Computed values

## gas-phase dissociative ionization e⁻ + GaMe2F → GaMeF + CH3⁺ + 2 e⁻
CCSD(T)//ωB97X-D3(BJ) results
remark: not checked against measurements
thermochemical onset at 0 K: 13.06 eV

## process SnI$_{3}$(g) + e⁻ → SnI$_{2}$(g) + I⁺(g) + 2e⁻
CCSD(T)//ωB97X-D3(BJ) results
remark: not checked against measurements
thermochemical onset at 0 K: 11.20 eV

## the gas-phase dissociative ionization e⁻ + Ru(C2H4)(CO)4 → Ru(C2H4)(CO)3 + CO⁺ + 2 e⁻
PBE0-D3(BJ)//ωB97X-D3(BJ) results
remark: not checked against measurements
thermochemical onset at 0 K: 15.47 eV

## gas-phase EI fragmentation SiH$_{3}$ + e⁻ → [SiH$_{2}$]⁺ + H + 2e⁻
B2GP-PLYP-D3(BJ)//ωB97X-D3(BJ) results
remark: not checked against measurements
thermochemical onset at 0 K: 11.85 eV